SevenNet-0 (machine-learned potential) predicts that SrSnS3 [R-3c] (remark: without LO-TO splitting) has a highest zone-center phonon frequency of 332 cm-1.
r²SCAN+rVV10+SOC gives CuGaSeTe [I2_12_12_1] ((100) biaxial strain, ε = +1.6%) a volume of 24.5 Å³/atom.
r2SCAN meta-GGA predicts that Mn2AlGe [I4mm] (lattice fixed to that of Mn2GaGe) (remark: doubtful: the cells may be in different spin or electronic states, so their differences needn't come from the stated change) has a lowest optical phonon at the zone centre (negative if imaginary) of 91.40 cm⁻¹.
r2SCAN meta-GGA predicts that Cd7ZnTe8 [P3m1] (remark: without LO-TO splitting) has a highest zone-center phonon frequency of 181 cm-1.